Computed values

## Cs3Pu2Br7 [Cmmm]
r²SCAN+rVV10 results
magnitude of the spin contribution to the plutonium magnetic moment in the presence of SOC: 5.22 Bohr magnetons
total spin mag. moment incl. SO coupling: 11.68 μB per formula unit

## Tl3WBr6 [P21/c]
r²SCAN+U+rVV10 results
magnitude of the spin contribution to the tungsten magnetic moment in the presence of SOC: 2.04 Bohr magnetons

## TlNiIrCl6 [P312]
r²SCAN+U+rVV10 results
magnitude of the spin contribution to the nickel magnetic moment in the presence of SOC: 1.67 Bohr magnetons

## Sr3HfRuO7 [I4mm]
r2SCAN results
magnitude of the spin contribution to the ruthenium magnetic moment in the presence of SOC: 1.16 Bohr magnetons
total spin mag. moment incl. SO coupling: 2.05 μB per formula unit

## Y2UPuO8 [Pmmm]
r²SCAN+U results
magnitude of the spin contribution to the plutonium magnetic moment in the presence of SOC: 3.46 Bohr magnetons
total spin mag. moment incl. SO coupling: 3.85 μB per formula unit

## BaPbNiF6 [P3]
r²SCAN+U results
magnitude of the spin contribution to the nickel magnetic moment in the presence of SOC: 1.74 Bohr magnetons
total spin mag. moment incl. SO coupling: 2.00 μB per formula unit

## Tl3Ba2NpTe6 [C2/m]
r²SCAN+rVV10 results
magnitude of the spin contribution to the neptunium magnetic moment in the presence of SOC: 3.05 Bohr magnetons

## BiMgFe2O6 [R3]
r²SCAN+U results
magnitude of the spin contribution to the iron magnetic moment in the presence of SOC: 3.89 Bohr magnetons
total spin mag. moment incl. SO coupling: 0.93 μB per formula unit